Simulation summary

GaN, pair made of Sc on the Ga site and a N self-interstitial, charge +1, spin 1, about Cs symmetry, nucleus: Ga with 4 N at 1.95 to 1.96 Å, 3.62 Å from the atom with the most spin; PBEsol on HSE06 geometries (remark: the isotropic part lacks core polarization); Fermi contact term for ⁶⁹Ga -5.81 MHz; anisotropic part (A∥ − a_iso)/2 of the ⁶⁹Ga hyperfine interaction 0.43 MHz
GaP, Ga antisite on the P site, charge -1, spin 1/2, about Cs symmetry, nucleus: Ga with 1 Ga at 2.35 Å and 3 P at 2.37 to 2.38 Å, 2.35 Å from the atom with the most spin; r2SCAN on HSE06 geometries (remark: the isotropic part lacks core polarization; in a test radical the isotropic part was over 25% off the all-electron value); Fermi contact term for ⁶⁹Ga -42.9 MHz; anisotropic part (A∥ − a_iso)/2 of the ⁶⁹Ga hyperfine interaction -0.90 MHz